Computed values

interstitial In near the interface of amorphous HfO2 on amorphous InGaZn4O7, 2.7 Å into the amorphous HfO2 from interface 1, bonded to 5 O at charge +3, bonded to 2 Hf + 3 O at charge +1 by HSE (remark: one site in one model; one charge is only metastable; not converged with the cell's size; this method missed its lab check; includes rebonding) -> vertical charge transition level above the VBM of amorphous InGaZn4O7 (charge +1 → +2) 1.34 eV, Franck-Condon relaxation energy in charge state +2 after the vertical transition from +1 1.27 eV, configuration-coordinate difference ΔQ between the +2 and +1 charge states 5.3 amu^½ Å